Simulation summary

PtSSe (R-3m, #166), sheared by +5.4% between the [1-100] and [0001] axes by r2SCAN+D3(BJ) (remark: without LO-TO splitting) -> top optical phonon 337 cm-1
ScY2AlN4 (P2/m, #10) by DFT-r2SCAN -> calculated band gap 0.68 eV